1. trigonal La1 O6 Ru1 Sb1 (P312, #149), Fe_Ru, 1-in-6 replacement: PBEsol net spin magnetic moment per cell 16 μ_B, max. atomic spin moment m_s 3.905 μ_B
2. rhombohedral magnesium indium vanadium oxide Mg2InVO6 (R3, #146), neutral v_In, calculated in a cell of 40 atoms: r2SCANh net spin magnetic moment per cell 3 μ_B, max. atomic spin moment m_s 0.630 μ_B
3. rhombohedral magnesium scandium manganese oxide MgSc2MnO6 (R-3, #148), Na_Mg, 1-in-4 replacement: LDA net spin magnetic moment per cell 11 μ_B, max. atomic spin moment m_s 2.809 μ_B
4. MgCd5S2Se4 (R3), neutral Cd vacancy (next to 4 Se), 24-atom cell: optB88-vdW (remark: doubtful: the moment doesn't fit the electron count, so bands are partly filled on this k-mesh) net spin magnetic moment per cell 1.577 μ_B, max. atomic spin moment m_s 0.209 μ_B
5. α-cristobalite silicon dioxide (P41212, #92), Cd_Si, 1-in-8 replacement: PBEsol net spin magnetic moment per cell 2 μ_B, max. atomic spin moment m_s 0.310 μ_B
6. HfZr2S4Se2 (P3m1), Lu substituting for Hf, 1 in 4: LDA (remark: doubtful) net spin magnetic moment per cell 0.000 μ_B, max. atomic spin moment m_s 0.000 μ_B
7. tetragonal silver indium telluride (I-42d, #122), W_In, 1-in-8 replacement: MS0 net spin magnetic moment per cell 1.071 μ_B, max. atomic spin moment m_s 0.710 μ_B
8. trigonal sodium iron aluminum hydride NaFeAlH6 (P312, #149), neutral V_Fe, calculated in a cell of 72 atoms: PBEsol+SOC net spin magnetic moment per cell 2 μ_B, max. atomic spin moment m_s 0.387 μ_B, maximum on-site orbital magnetic moment (absolute value) 0.203 μ_B
9. Ni6CuAl5 (Immm), Fe substituting for Ni (next to 6 Al, 2 Cu and 6 Ni), 16.7% Fe: vdW-DF-cx (remark: doubtful) net spin magnetic moment per cell 0.004 μ_B, max. atomic spin moment m_s 0.003 μ_B
10. orthorhombic lanthanum copper oxide La2Cu2O5 (Pbam, #55), Co_Cu, 1-in-8 replacement: HSE06 net spin magnetic moment per cell 2 μ_B, max. atomic spin moment m_s 2.489 μ_B
11. cubic rubidium silver cobalt chloride Rb2AgCoCl6 (Fm-3m, #225), neutral V_Ag, calculated in a cell of 40 atoms: HLE16 (remark: doubtful: the moment doesn't fit the electron count, so bands are partly filled on this k-mesh) net spin magnetic moment per cell 14.25 μ_B, max. atomic spin moment m_s 2.600 μ_B
12. hexagonal barium nickelate (P63mc, #186), Ir_Ni, 1-in-6 replacement: PBEsol net spin magnetic moment per cell 1 μ_B, max. atomic spin moment m_s 0.519 μ_B
13. trigonal indium gallium aluminum phosphide In2GaAl3P6 (P3m1, #156), neutral V_In (site 2 of 2), calculated in a cell of 36 atoms: LDA (remark: doubtful) net spin magnetic moment per cell 0.999 μ_B
14. Cs2ZrCl6 (Fm-3m), neutral Zr vacancy, 36-atom cell: PBEsol net spin magnetic moment per cell 2 μ_B, max. atomic spin moment m_s 0.293 μ_B
15. rhombohedral rubidium magnesium antimonide RbMg4Sb3 (R-3m, #166), neutral V_Sb (8-fold site), calculated in a cell of 32 atoms: HSEsol (remark: doubtful) net spin magnetic moment per cell 1 μ_B
16. tin platinum oxide SnPt2O6, neutral V_Pt in a sheet, calculated in a cell of 27 atoms: LDA net spin magnetic moment per cell 0.000 μ_B, max. atomic spin moment m_s 0.240 μ_B
17. monoclinic Cu1 I2 O6 (P21, #4), S_O (site 3 of 6), 1-in-24 replacement: HLE16 (remark: doubtful: the run may have ended in a false, metastable or unconverged electronic or spin state) net spin magnetic moment per cell 0.001 μ_B, max. atomic spin moment m_s 0.004 μ_B
18. hexagonal indium gallium sulfide InGaS3 (P61, #169), Hf_In, 1-in-6 replacement: LDA (remark: doubtful: the moment doesn't fit the electron count, so bands are partly filled on this k-mesh) net spin magnetic moment per cell 0.874 μ_B, max. atomic spin moment m_s 0.235 μ_B
19. alpha-quartz germania (P3121, #152), Mn_Ge, 1-in-9 replacement: r²SCAN net spin magnetic moment per cell 3 μ_B, max. atomic spin moment m_s 2.424 μ_B
20. pyrite-type zinc peroxide, Fe_Zn, dopant: Fe, 25%: r2SCAN+SOC net spin magnetic moment per cell 0.001 μ_B, max. atomic spin moment m_s 2.315 μ_B, maximum on-site orbital magnetic moment (absolute value) 0.007 μ_B
21. pyrochlore Sc2Si2O7 (Fd-3m), Cd substituting for Sc, 1 in 8: PBEsol net spin magnetic moment per cell 0.994 μ_B, max. atomic spin moment m_s 0.078 μ_B
22. rhombohedral potassium thallium gallium fluoride K2TlGaF6 (R-3, #148), S_F, 1-in-18 replacement: r2SCAN+D3(BJ) net spin magnetic moment per cell 1 μ_B, max. atomic spin moment m_s 0.525 μ_B
23. rhombohedral cesium hexachloroniobate(V) (R-3m, #166), Ti_Nb, 1-in-4 replacement: r2SCAN+rVV10 net spin magnetic moment per cell 1 μ_B, max. atomic spin moment m_s 0.118 μ_B
24. AgAlTe2 (I-42d), V substituting for Ag, 1 in 8: r²SCAN net spin magnetic moment per cell 4 μ_B, max. atomic spin moment m_s 3.086 μ_B
25. tetragonal magnesium aluminum selenide MgAl2Se4 (I-4, #82), Sb_Se, 1-in-20 replacement: EV93 net spin magnetic moment per cell 0.994 μ_B, max. atomic spin moment m_s 0.323 μ_B
26. Ag3Cu3P2S8 (P1), Pb substituting for Ag (site 3 of 3), 1 in 6: vdW-DF2 net spin magnetic moment per cell 0.998 μ_B, max. atomic spin moment m_s 0.169 μ_B
27. rhombohedral Cl1 O3 Tl1 (R3m, #160), neutral V_Tl, calculated in a cell of 35 atoms: LDA (remark: doubtful) net spin magnetic moment per cell 0.001 μ_B, max. atomic spin moment m_s 0.000 μ_B
28. trigonal ordered Mg0.5Hg0.25Zn0.25S (P3m1, #156), Tl_Hg, 1-in-4 replacement: r2SCAN+D3(BJ) (remark: doubtful: the moment doesn't fit the electron count, so bands are partly filled on this k-mesh) net spin magnetic moment per cell 0.778 μ_B, max. atomic spin moment m_s 0.166 μ_B
29. rhombohedral yttrium lutetium scandium oxide YLu2ScO6 (R3, #146), neutral V_Lu (site 2 of 2), calculated in a cell of 30 atoms: r2SCAN+D3(BJ)-ATM net spin magnetic moment per cell 3 μ_B, max. atomic spin moment m_s 0.522 μ_B
30. Ga8Se5S3 (P3m1), Zn substituting for Ga (site 2 of 8), 1 in 24: LDA (remark: doubtful) net spin magnetic moment per cell 0.117 μ_B, max. atomic spin moment m_s 0.027 μ_B
31. tetragonal TiZnIn2 intermetallic (P4/mmm, #123), Mn_Ti, dopant: Mn, 12.5%: r2SCAN+rVV10 (remark: doubtful) net spin magnetic moment per cell 4.321 μ_B
32. W3Se2Te4 (P-6m2), Br substituting for Se, 1 in 8: HSE06 (remark: doubtful) net spin magnetic moment per cell 0.500 μ_B, max. atomic spin moment m_s 0.206 μ_B